Simulation summary

Formula	Space group	System	Functional	DOS within ~0.4 eV of E<sub>F</sub> [states/eV per atom]
Y<sub>4</sub>AsSe<sub>3</sub>	Cmmm	-	HSE	0.375
CuNiZrSi<sub>2</sub>	I-4m2	Y-for-Zr substitution (YZr), 1 of 5 replaced	HSE	0.234
Zn<sub>4</sub>AgBa<sub>2</sub>Ge<sub>3</sub>	P-4m2	-	r2SCAN+SOC	0.321
Bi<sub>2</sub>Pt<sub>2</sub>HfMg	Fdd2	-	GGA-PBEsol	0.147